First-principles data

Si dangling bond (backed by three O) with added H near the interface of SiO2 on Si(001) (model 4), 3.3 Å into the amorphous SiO2 from interface 1 by DFT-HSE06 (remark: one site in one model; its depth differs with its charge; a lower structure may be missing; this method missed its lab check) -> binding energy (positive if bound) relative to interstitial H 4.5 Å into the amorphous SiO2 (Fermi level at the VBM of Si) 1.54 eV, binding energy (positive if bound) relative to interstitial H 4.5 Å into the amorphous SiO2 (Fermi level at mid-gap of Si) 2.67 eV